First-principles data

* TaNbCo4 in P-6m2: PET-OMat-S (machine-learned potential) C44 76.34 GPa
* C4 Nb1 Ta1 W2 in P2/m, no. 10, -0.5% biaxial strain in the (100) plane: r2SCAN lattice parameter a 5.422 angstrom, b-axis lattice constant 3.113 angstrom, cell parameter along the c axis 5.387 angstrom, ρ 13.35 g/cm3, average nearest-neighbour interatomic distance 2.194 angstrom, shortest center-to-vertex distance in the W coordination polyhedron 2.184 angstrom